{"formula": "AlGaBN₃", "sg": "Cc", "xc": "r2SCAN", "V/N [Å³ per atom]": 9.0}
{"formula": "Mg3B6C8", "sg": "C2/c", "xc": "diffusion Monte Carlo on cohesion (with LDA's fixed nodes)", "cohesive energy E_coh from diffusion quantum Monte Carlo [eV atom⁻¹]": 6.13}
{"formula": "BaNi2HfO6", "sg": "Cm", "xc": "r2SCAN+U", "ΔHf [eV atom⁻¹]": -2.31}
{"formula": "SnCd₂SiP₄", "sg": "I4̄", "xc": "r2SCAN", "crystallographic density Dx [g cm⁻³]": 4.41, "energy relative to the most stable decomposition products [meV per atom]": 4, "cohesion energy [eV atom⁻¹]": 3.18}
{"formula": "SnCuTi₂", "sg": "Cmcm", "xc": "r2SCAN", "crystallographic density Dx [g cm⁻³]": 6.91, "energy relative to the most stable decomposition products [meV per atom]": 56, "cohesion energy [eV atom⁻¹]": 4.39, "density of states at the Fermi level [per eV per atom]": 0.46}
{"formula": "Ni2P", "sg": "P-62m", "case": "(11-21) surface, no spin", "xc": "r2SCAN", "surface energy [J m-2]": 1.06}
{"formula": "MoMg₃O₆", "sg": "P1̄", "case": "no spin", "xc": "r2SCAN+U", "V/N [Å³ per atom]": 10.5}
{"formula": "V₃Ca₅O₁₃", "sg": "P6₃/m", "xc": "r2SCAN", "V/N [Å³ per atom]": 13.8}
{"formula": "α-Al₂O₃", "observed": "shear modulus = 163 GPa (ceramic, pore-free), Young's modulus = 400 GPa (corundum)", "xc": "r2SCAN", "shear modulus G [GPa]": 165, "E [GPa]": 407}
{"formula": "TaSc₂CuN₄", "sg": "Pbca", "xc": "r2SCAN", "ΔHf [eV atom⁻¹]": -1.48}
{"formula": "Fe3TaSe5", "sg": "P-1", "xc": "r2SCAN+rVV10", "V/N [Å³ per atom]": 21.4}
{"formula": "MoMn₂MgO₆", "sg": "Pna2₁", "xc": "r2SCAN+U", "largest site-resolved magnetic moment [Bohr magnetons]": 4.12, "volume magnetization μ0M [T]": 0.00, "energy by which FM order is favored over the best competing order [meV per magnetic atom]": -18.6}
{"formula": "NiMoP", "sg": "P6̄2m", "xc": "r2SCAN", "net magnetic moment μ [Bohr magnetons per atom]": 0.00}
{"formula": "Mo₂AlN₅", "sg": "P3̄", "xc": "r2SCAN", "crystallographic density Dx [g cm⁻³]": 4.25, "energy relative to the most stable decomposition products [meV per atom]": 49, "cohesion energy [eV atom⁻¹]": 5.54}
{"formula": "Ti₁₅LaO₂₄", "sg": "R3̄", "xc": "r2SCAN+U", "remark": "the magnetic order is undecided", "net magnetic moment μ [Bohr magnetons per atom]": 0.38}
{"formula": "Mo₂Nb₂C₃", "sg": "C2/m", "xc": "r2SCAN", "crystallographic density Dx [g cm⁻³]": 8.10, "energy relative to the most stable decomposition products [meV per atom]": 41, "cohesion energy [eV atom⁻¹]": 7.10, "density of states at the Fermi level [per eV per atom]": 0.47}
{"formula": "Sc₄N", "sg": "R3̄m", "xc": "r2SCAN", "ΔHf [eV atom⁻¹]": -0.84}
{"formula": "Mo₄AlN₅", "sg": "R3m", "xc": "r2SCAN", "crystallographic density Dx [g cm⁻³]": 7.87, "energy relative to the most stable decomposition products [meV per atom]": 175, "cohesion energy [eV atom⁻¹]": 5.59, "density of states at the Fermi level [per eV per atom]": 0.32}
{"formula": "Ti₂CO₂", "sg": "C2/c", "xc": "r2SCAN+rVV10", "V/N [Å³ per atom]": 10.6}
{"formula": "TiCoPd2", "sg": "P4mm", "xc": "PBEsol", "V/N [Å³ per atom]": 13.4}
{"formula": "SrBr₂(210)", "sg": "P4₂/mnm", "xc": "r2SCAN", "remark": "perhaps lowered by a distortion", "surface energy [J m-2]": 0.23}
{"formula": "CdZnGe2P4", "sg": "I-4", "xc": "HSE06", "calculated Eg^dir [eV]": 1.89, "crystallographic density Dx [g cm⁻³]": 4.36, "energy relative to the most stable decomposition products [meV per atom]": 10}
{"formula": "Cu₃CaGe₄O₁₂", "sg": "Im3̄", "xc": "r2SCAN", "crystallographic density Dx [g cm⁻³]": 6.30, "energy relative to the most stable decomposition products [meV per atom]": 45, "cohesion energy [eV atom⁻¹]": 4.81}
{"formula": "Ti6MnC6N", "sg": "R-3", "xc": "r2SCAN", "V/N [Å³ per atom]": 9.8}